Computed values

Within vdW-DF2, HoAu$_3$ in Pmmn is found to have a formation enthalpy of -0.8 eV atom⁻¹.